Simulation summary

r²SCAN gives the Σ29 (423)[11-2] symmetric tilt grain boundary in bcc Mo (remark: this method missed its lab check) a grain boundary energy of 2.058 J/m² and an excess volume per area of 0.22 Å.
r2SCAN+rVV10 predicts that a free-standing (100) slab of nonpolar orthorhombic (Pbcn) HfO2 with 6 cation layers (Miller indices refer to a 4.9 × 5.7 × 5.2 Å cell, 1 O per 30 Å² cell on each surface replaced by 2 F each) (remark: not checked against measurements) has a mean cation Bader charge in cation layer 1 (counted from the surface, mean of both faces) of 2.65 e, a mean cation Bader charge in cation layer 2 (counted from the surface, mean of both faces) of 2.66 e and a mean cation Bader charge in cation layer 3 (counted from the surface, mean of both faces) of 2.67 e.
rev-vdW-DF2 gives an antiparallel bilayer of WS2 on MoS2 in AbA BaB stacking (sites lettered from the bottom, anions in capitals, strained to a common lattice, in an applied vertical field D/ε0, positive upward, atoms held fixed) (remark: not checked against measurements) a theoretical band gap at -2 V/nm of 1.331 eV, a theoretical band gap at -1 V/nm of 1.293 eV, a theoretical band gap at -0.4 V/nm of 1.260 eV, a theoretical band gap at 0 V/nm of 1.237 eV, a theoretical band gap at 0.4 V/nm of 1.213 eV and a theoretical band gap at 1 V/nm of 1.176 eV.
transition-state theory on RPBE//r2SCAN+rVV10 predicts that the reaction O-HfCl3* + H2O + H2O → O-HfCl2(OH)* + HCl + H2O (co-reactant's ligand exchange; following O-H* + HfCl4 → O-HfCl3* + HCl; the grafted Hf is bonded to one O and one OH of the surface) on OH-terminated α-cristobalite SiO2(101), 4.9 single SiOH/nm² (periodic surface cell, 1.63 nm²) (remark: r2SCAN+rVV10 missed its lab check on barriers; a lower path may exist; the products lie above the transition state; the saddle may be that of another motion) has a log10 of the rate constant of crossing the barrier in s⁻¹ (from the adsorbed state, 100 °C) of 0.6, a log10 of the rate constant of crossing the barrier in s⁻¹ (from the adsorbed state, 200 °C) of 3.2, a log10 of the rate constant of crossing the barrier in s⁻¹ (from the adsorbed state, 300 °C) of 4.9 and a log10 of the rate constant of crossing the barrier in s⁻¹ (from the adsorbed state, 400 °C) of 6.1.
r2SCAN+rVV10 predicts that a free-standing (11-20)-cut membrane of corundum-structured Al2O3 (R-3c) comprising 6 cationic layers (Miller indices referred to a 4.8 × 4.8 × 13.0 Å cell, under -2% biaxial strain, clean surfaces) (remark: not checked against measurements) has an effective coordination number in cation layer 1 (counted from the surface, mean of both faces) of 4.2, an effective coordination number in cation layer 2 (counted from the surface, mean of both faces) of 5.5 and an effective coordination number in cation layer 3 (counted from the surface, mean of both faces) of 5.8.
RPBE on rescaled r2SCAN geometries gives one additional O atom incorporated in an amorphous Al60Ti40 matrix (in one cell, at the most stable site, with nearby atoms Ti 1.95, Ti 1.99, Ti 2.08, Ti 2.14, Ti 2.20 Å away, without zero-point energy) (remark: not checked against measurements; a learned potential made the glass) a solution energy at the most stable site (per atom, from triplet O2 gas) of -4.31 eV.
transition-state theory on r2SCAN+rVV10 gives the reaction Si-H* + AlMe2Cl → Si-AlMeCl* + CH4 (ligand exchange on a hydrogen-ended surface) on H-terminated Si(100)-(2×1) with one H per dimer atom (slab area 1.18 nm² per cell) (remark: not checked against measurements) a log10 of the rate constant of crossing the barrier in s⁻¹ (from the adsorbed state, 300 °C) of 2.4 and a log10 of the rate constant of crossing the barrier in s⁻¹ (from the adsorbed state, 400 °C) of 3.8.
r²SCAN predicts that Re on Ga's site in zinc-blende GaAs in F-43m (net spin 1 μB at charge +1 and 0 μB at charge 0) (remark: from an extrapolated curve; such barriers missed their lab check, and real ones can be far lower) has a classical capture barrier from the configuration-coordinate curves (hole capture at charge 0) of 0.02 eV.
CCSD(T)//ωB97X-D3(BJ) predicts that the reaction RuO2Br(g) + e⁻ → RuO2(g) + Br⁻(g) (remark: not checked against measurements; some of this molecule's thresholds have a large triples correction) has a thermochemical threshold energy at 0 K of -0.45 eV.
r²SCAN predicts that an O atom (bonded to 2 In and 1 Zn; 3.76 Å from the defect) at an O vacancy holding two H (charge +2; as one H on metal and a hydroxyl; the missing O was bonded to 4 In; nearest metals In at 1.9 Å, In at 2.2 Å, In at 2.3 Å, In at 2.3 Å and Zn at 3.5 Å) in In-Zn-O in the amorphous phase (In:Zn at. ratio 1:1) (remark: not checked against measurements; a learned potential made the glass; without the cell's charged background, about 0.2 eV higher per unit of positive charge; with the core hole its sign may differ) has an initial-state O 1s binding-energy shift (relative to its element's mean in the defect-free film) of 0.08 eV and an initial-state O 1s binding-energy shift (relative to the same atom without the defect) of 0.03 eV.
a collision-limit estimate on ωB97M(2)//PBE0-D3(BJ) predicts that the gas-phase reaction ReO3(OtBu) → ReO3 + OtBu (remark: not checked against measurements) has a log10 of an upper bound on the high-pressure rate constant in s⁻¹ (200 °C) of -27.7, a log10 of an upper bound on the high-pressure rate constant in s⁻¹ (300 °C) of -19.5 and a log10 of an upper bound on the high-pressure rate constant in s⁻¹ (400 °C) of -13.7.
r2SCAN+rVV10 gives In_Mo point defect in suspended monolayer 2H-MoS2 (remark: such values missed their lab check) a transition level above valence band (+1/0) of -0.02 eV, a transition level below conduction band (+1/0) of 1.79 eV, a transition level relative to the vacuum level (+1/0) of -6.18 eV, a transition level above valence band (0/-1) of 1.13 eV, a transition level below conduction band (0/-1) of 0.64 eV and a transition level relative to the vacuum level (0/-1) of -5.03 eV.
HSE06 on r2SCAN geometries gives an O atom (bonded to 1 In, 1 Ga and 2 Zn; 3.60 Å from the defect) at interstitial H (charge +1; as a hydroxyl; nearest metals Zn at 2.5 Å, Zn at 2.5 Å, Zn at 2.6 Å, Zn at 2.7 Å and Ga at 3.2 Å) in amorphous phase of In-Ga-Zn-O with 1:1:4 cation stoichiometry (remark: such values missed their lab check; a learned potential made the glass) a quadrupole coupling C_Q of ¹⁷O of 3.57 MHz.
HSE06+rVV10 on r2SCAN+rVV10 geometries gives Ti/1T-PtSe2 monolayer with one upper-face Se monovacancy (one Ti atom, no substrate) (remark: the same calculation in r2SCAN+rVV10 missed its lab check) an energy relative to the free atom (at the transition state for passing through) of -2.96 eV.
CCSD(T)//ωB97X-D3(BJ) predicts that ion-pair production in the gas phase (e + SiF2(OH) → SiF2⁺ + OH⁻ + e) (remark: not checked against measurements) has a thermochemical threshold energy at 0 K of 12.39 eV.
rev-vdW-DF2 gives the sublimation Zn2(C10H12NO)2(Et)2(s) → Zn2(C10H12NO)2(Et)2(g) (C10H12NO has SMILES CC(C)N=c1cccccc1[O-]) (molecular crystal, space group P-1, 1 formula unit per primitive cell) (remark: this method missed its lab check on differences between like compounds; this functional's sublimation energies depend on the pseudopotentials) a static sublimation energy (no vibrations) of 176.6 kJ/mol, a sublimation enthalpy at 298 K (estimated as the static energy minus 2RT) of 171.6 kJ/mol, an energy to separate the crystal into unrelaxed molecules of 191.2 kJ/mol and an energy change of a free molecule on relaxing from its shape in the crystal of -14.6 kJ/mol.
rev-vdW-DF2//r2SCAN+rVV10 gives the reaction aniline → C6H6N* + H* (by C-H scission) on H-covered Co(0001) (1 ML, fcc sites) (simulation cell cross-section 0.84 nm²) (remark: r2SCAN+rVV10 missed its lab check on barriers) an activation barrier (from the adsorbed state) of 2.35 eV and a transition-state energy (relative to the separated reactants) of 1.73 eV.
harmonic transition-state theory on r2SCAN+rVV10//rev-vdW-DF2 predicts that the reaction RuCp(CO)2* → Ru(CO)2* + (Cp)* on Ru(0001) (remark: the same calculation in rev-vdW-DF2 missed its lab check on barriers; a much lower path may exist; DFT didn't follow the whole path) has a log10 of the forward rate constant in s⁻¹ (200 °C) of 0.1, a log10 of the forward rate constant in s⁻¹ (300 °C) of 2.5, a log10 of the forward rate constant in s⁻¹ (400 °C) of 4.2 and a log10 of the backward rate constant in s⁻¹ (300 °C, per site at unit coverages) of 0.4.
GGA-PBEsol gives rock salt AlN with In on 33.3% of the cation sites (stress-free, one quasi-random Al32In16N48 cell) (remark: not checked against measurements) a lattice constant a of 4.288 Å.
HSE gives interstitial H in a stack of amorphous SiO2 between Ru(0001) electrodes with 1.1 more O per nm² (1.1 Å from the outermost electrode layer at interface 1, areal density 10.5×10¹³ cm⁻²) (remark: one site in one model; run without spin; only one void was searched; not checked against measurements) a formation energy at the electrode's Fermi level (against H2 molecules) of -0.73 eV.
optB88-vdW//rev-vdW-DF2 gives the cyclo[CH(SiH2)CHCHCHCH](a) → Cp(a) + SiH2(a) step on a Mo3Si(110) slab with Si termination (remark: the same calculation in rev-vdW-DF2 missed its lab check) an activation barrier from the adsorbed reactant of 0.29 eV.
ωB97X-D3(BJ) predicts that the reactant complex of the gas-phase ligand exchange TiF4 + Al(C2H5)3 → Ti(C2H5)F3 + Al(C2H5)2F (singlet) has an entropy at 298 K and 1 bar relative to the separated reactants of -140.4 J/(mol K) and a total Hirshfeld charge on the first reactant's atoms of 0.15 e.
HSE predicts that Ir2LaSi2 in P4/nmm, no. 129 (r2SCAN-optimized geometry) has a product ρλ of resistivity and mean free path (constant mean free path, along a) of 11.7 ×10⁻¹⁶ Ω m², a product ρλ of resistivity and mean free path (constant mean free path, along c) of 38.5 ×10⁻¹⁶ Ω m² and a product ρλ of resistivity and mean free path (constant mean free path, from the conductivity's mean over directions) of 15.2 ×10⁻¹⁶ Ω m².
r²SCAN gives Rh replacing Ti at the peak of the γ-surface path for a 1/3[-12-10] displacement on (10-10) in Ti in P6_3/mmc, no. 194 (remark: this method probably overstates the magnetism) a magnetic moment of Rh (on the site nearest the fault plane) of 0.04 μB and a magnetic moment of Rh (far from the fault) of 0.01 μB.
RPBE//rev-vdW-DF2 predicts that the reaction cyclo[CH(SiH3)CHCHCHCH]* → (Cp)* + SiH3* on Si-terminated MnP-type RhSi(011) (axes b < a < c) (remark: it probably has a faster way to split; only an estimate, as no saddle converged) has an energy of the transition state relative to the gas-phase reactant of 0.17 eV.
transition-state theory on RPBE//r2SCAN+rVV10 gives the etch step (*Ge)(*GeH)(*Si)Si(OH) + HF(g) + H2O(g) → (*GeH)(*Si)SiF(OH) + *GeH + H2O(g) (HF breaking the Si-Ge back bond, with H2O as the proton's relay) on OH/H-terminated Si0.5Ge0.5(100) (OH on Si and H on Ge in each dimer, alternating sides of the row) (Si site, nearest neighbors before the step: O 1.66 Å, Si 2.36 Å, Ge 2.39 Å, Ge 2.47 Å, bond broken: 2.39 Å, cell area: 1.22 nm²) (remark: r2SCAN+rVV10 missed its lab check on barriers; one random arrangement of the alloy) a log10 of the rate constant of crossing the barrier in s⁻¹ (from the adsorbed state, 25 °C) of -21.2, a log10 of the rate constant of crossing the barrier in s⁻¹ (from the adsorbed state, 250 °C) of -6.7 and a log10 of the rate constant of crossing the barrier in s⁻¹ (from the adsorbed state, 600 °C) of 1.0.
r²SCAN predicts that an O vacancy (charge +1; the missing O was bonded to 2 In and 2 Zn; nearest metals Zn at 1.8 Å, Zn at 1.9 Å, In at 2.0 Å, In at 2.4 Å and Ga at 3.7 Å) in amorphous phase of In-Ga-Zn-O with 2:1:1 cation stoichiometry (remark: not checked against measurements; a learned potential made the glass; it may ionize in a larger cell; this form is never the stable one in HSE06) has a standard deviation of the whole ESR pattern from In, Ga and H hyperfine splittings of 201.8 mT, a standard deviation of the whole ESR pattern from In, Ga and H hyperfine splittings (without the nucleus that adds most) of 48.1 mT and a participation ratio of the spin (as a share of a cell of about 170 atoms) of 0.100.
r2SCAN on r2SCAN+rVV10 geometries predicts that the reaction Si-O + HBr → Si-Br + H-O of one molecule with one Si-O bond in Si27C18O45H54 model of organosilicate glass (SiCOH) with a methyl-to-silicon ratio of 2:3 (averaged over 3 representative bonds) (remark: barely checked against measurements; the glass is a bond-switching model; probably about 0.2 eV too low, to judge by coupled cluster on molecules) has a transition-state energy (relative to the free gas and the empty glass) of 1.56 eV and an activation barrier (from the molecule's lowest state beside the bond) of 1.66 eV.
rev-vdW-DF2 gives SiF4 adsorbed on Si-terminated tetragonal WSi2(112) a F-Si bond length within the adsorbate of 1.57 Å.
LAK on r2SCAN geometries gives an O atom (bonded to 2 In and 1 Zn; to 2 In, 1 Ga and 1 Zn without the defect; 3.57 Å from the defect) at interstitial H (charge +1; as a hydroxyl; nearest metals Ga at 2.4 Å, Zn at 2.4 Å, In at 3.1 Å, Ga at 3.3 Å and Ga at 3.3 Å) in underdense amorphous InGaZnO4 of density 5.24 g/cm³ (remark: such values missed their lab check; a learned potential made the glass) a quadrupole coupling C_Q of ¹⁷O of 4.58 MHz.
r²SCAN predicts that Heusler AlNi2Sc (r2SCAN-optimized geometry) has a ballistic conductance per area (across the (001) plane) of 0.704 ×10¹⁵ S/m², a ballistic conductance per area (across the (110) plane) of 0.839 ×10¹⁵ S/m² and a ballistic conductance per area (across the (111) plane) of 0.924 ×10¹⁵ S/m².
r2SCAN+rVV10 predicts that a shorted capacitor of tetragonal (P4mm) BaTiO3 (001) between Rh(001) electrodes (16 cation planes thick, ending in TiO2 below and BaO above, fcc Rh strained to fit the film, abrupt single-domain model, polarized toward the top interface, reached by spontaneous reversal from the opposite polarity, planes counted from the interface that the polarization points away from) (remark: not checked against measurements) has a density of states at the Fermi level in cation plane 13 of 0.00058 per eV per cation, a density of states at the Fermi level in cation plane 14 of 0.00013 per eV per cation, a density of states at the Fermi level in cation plane 15 of 0.011 per eV per cation and a density of states at the Fermi level in cation plane 16 of 0.017 per eV per cation.